Compound; Case; Method; Remark; Result
rutile TiO2, clean (110) surface; ordered monolayer of the carboxylic acid C19H38O2 (R-COOH → RCOO* + H*, R = octadecyl, H* on a surface anion); rev-vdW-DF2; "this kind of calculation missed its lab check; sensitive to the slab's thickness; at one density or more, not every molecule is bonded to the surface; at one density or more, protons moved, so the layer isn't quite the equation's product"; packing density with the lowest energy per molecule (out of 2.61, 3.49 and 5.23) 2.61 molecules/nm²
bare monoclinic ZrO2(-111) substrate; ordered monolayer of the carboxylic acid C12H22O2 (R-COOH → RCOO* + H*, R = undec-10-enyl, H* on a surface anion); r2SCAN+rVV10 on rev-vdW-DF2 geometries; this kind of calculation missed its lab check; packing density with the lowest energy per molecule (out of 2.25 and 4.51) 2.25 molecules/nm²
unfunctionalized NiAl(110); ordered monolayer of the amine C8H19N (R-NH2 → RNH2*, R = octyl); optB88-vdW on rev-vdW-DF2 geometries; this kind of calculation missed its lab check; packing density with the lowest energy per molecule (out of 3.46 and 4.33) 3.46 molecules/nm²
bare α-Al2O3(1-102); ordered monolayer of the carboxylic acid C9H18O2 (R-COOH → RCOO* + H*, R = octyl, H* on a surface anion); BEEF-vdW on rev-vdW-DF2 geometries; this kind of calculation missed its lab check; packing density with the lowest energy per molecule (out of 2.74 and 4.11) 4.11 molecules/nm²
bare rutile SnO2(110); ordered monolayer of the carboxylic acid C7HF5O2 (R-COOH → RCOO* + H*, R = pentafluorophenyl, H* on a surface anion); r2SCAN+rVV10 on rev-vdW-DF2 geometries; "this kind of calculation missed its lab check; sensitive to the slab's thickness"; packing density with the lowest energy per molecule (out of 1.86, 2.33 and 3.11) 1.86 molecules/nm²
clean Au(111); ordered monolayer of the phosphonic acid C2H7O3P (R-PO(OH)2 → RPO3H* + ½ H2, R = ethyl); optB88-vdW on rev-vdW-DF2 geometries; "this kind of calculation missed its lab check; without the herringbone reconstruction"; packing density with the lowest energy per molecule (out of 3.43, 3.92 and 4.58) 4.58 molecules/nm²
unfunctionalized AlN(10-10); ordered monolayer of the thiol C12H10S (R-SH → RS* + H*, R = biphenyl-4-yl, H* on a surface anion); r2SCAN+rVV10 on rev-vdW-DF2 geometries; this kind of calculation missed its lab check; packing density with the lowest energy per molecule (out of 2.59, 3.24 and 4.32) 3.24 molecules/nm²
clean θ-TaN(0001) (Ta-terminated); ordered monolayer of the carboxylic acid C11H5F17O2 (R-COOH → RCOO* + ½ H2, R = 1H,1H,2H,2H-perfluorodecyl); r2SCAN+rVV10 on rev-vdW-DF2 geometries; "this kind of calculation missed its lab check; at one density or more, a carboxylate has bent over, and binds through its carbon too"; packing density with the lowest energy per molecule (out of 2.69, 3.36 and 3.84) 2.69 molecules/nm²